Computed values

| compound | space group | functional | shear modulus of elasticity [GPa] | elastic modulus (E) [GPa] | experimental value |
|---|---|---|---|---|---|
| ZrTa2C3 | Immm | r2SCAN | 215 | 522 | - |
| theta-TaN | - | r2SCAN | 258.1 | 625 | TaN (hcp): Young's modulus 575.6 GPa |
| PrSi | Pnma | r2SCAN | 54 | 132 | - |
| LiMgPdSn | F-43m | r2SCAN+rVV10 | 43 | 111 | - |
| Ni2TiAl | Fm-3m | r2SCAN | 71 | 189 | Ni2TiAl (phase not stated): Young's modulus 262.3 GPa (reaction phase in brazed joint, nanoindentation) |
| 1T-ZrTe2 | P-3m1 | r2SCAN+rVV10 | 20 | 49 | - |
| Y6Ga2Al | Pnma | r2SCAN | 27 | 71 | - |
| ZnCN2 | R-3m | r2SCAN | 34 | 93 | - |
| Ba3Hf2O7 | I4/mmm | r2SCAN+rVV10 | 76 | 193 | - |
| Fe6CoGe | P4/mmm | r2SCAN | 71 | 187 | - |
| Mg4Te3S | P-4m2 | r2SCAN+rVV10 | 14 | 38 | - |
| IrBi2 | Pnnm | r2SCAN+rVV10 | 42 | 110 | - |
| HfIr2 | I41/amd | r2SCAN+rVV10 | 132 | 341 | - |
| Heusler Au2TiIn | - | PBEsol | 23 | 66 | - |
| Sr3Al8 | Immm | r2SCAN | 32 | 78 | - |
| BaIr2Ga2 | P4/nmm | r2SCAN | 37 | 99 | - |
| EuBr2 | Pnnm | r2SCAN | 8 | 21 | - |
| La3Si6N11 | P4bm | r2SCAN | 104 | 258 | - |
| Hf6IrSb2 | P-62m | r2SCAN | 73 | 186 | - |
| Cu4TiSe4 | I-42m | r2SCAN+rVV10 | 33 | 85 | - |
| Ca6Cr2N6H | R-3 | r2SCAN | 68 | 165 | - |
| NiAs2O6 | P-31m | r2SCAN | 97 | 246 | - |
| Mg3Se2S | Cc | r2SCAN+rVV10 | 18 | 49 | - |
| α-ZnAl2S4 | - | r2SCAN+rVV10 | 51 | 130 | - |